At the r2SCAN level, copper incorporated on the zinc sublattice (site 2 of 3) in Mg2Zn5O7 [Immm] (20% Cu) shows a unit-cell edge length a of 3.063 angstrom, a b lattice parameter of 4.178 angstrom, a cell length c of 21.48 angstrom, an average distance from the dopant site to its 6 nearest neighbors of 2.221 angstrom and a change in average atomic volume of 1.840 %.
According to r2SCAN+rVV10, silver incorporated on the zinc sublattice (next to 1 W, 5 Zn and 8 Zr) in Zr4WZn3 [P4/mmm] (1 in 12) has a density of states within about 0.4 eV of the Fermi energy of 0.697 states/eV per atom.
At the r2SCAN level, a (001)-oriented CrCu8 surface [I4/mmm] (3.6 Å film) (remark: doubtful) shows a spin polarization near the Fermi level of -42.81 %.
At the HSE06 level, the (010) surface of VMo4 [C2/m] (8.7 Å film) shows a density of states within about 0.2 eV of the Fermi energy of 0.596 states/eV per atom.
At the r2SCAN level, a (11-20)-oriented Al2NP surface [R3m] (6.9 Å film) shows a surface energy per unit area of 0.57 J m-2.
According to LDA, a neutral Cu interstitial in Si4C [Imm2] (30-atom cell) has a density of states within about 0.4 eV of the Fermi energy of 0.137 states/eV per atom.
At the PBEsol level, CdAl4Sb4S [R3m] (remark: doubtful: it relaxed to a cell whose proportions differ from the given one's by over 8%) shows a hole conductivity effective mass (directional harmonic mean) of 0.190 mₑ.
At the r2SCAN level, a (010)-oriented CoNiCu4 surface [Cm] (3.7 Å film) shows a WF of 4.40 eV.